Computed values

tetragonal strontium titanate in I4/mcm, magnesium at the titanium position, charge -1, spin 1/2, about C1 symmetry, nucleus: Sr with 12 O at 2.61 to 2.92 Å, 2.61 Å from the atom with the most spin by HSE06 (remark: this charge is never the stable one; some of the distortion may be the host's own) → C_Q(⁸⁷Sr) 13.1 MHz, η_EFG 0.87, spin density integrated over the atom's Voronoi cell -0.004 electrons, atomic s spin population ρ_s (PAW sphere) -0.003 electrons, N_d↑ − N_d↓ in the atom's PAW sphere -0.003 electrons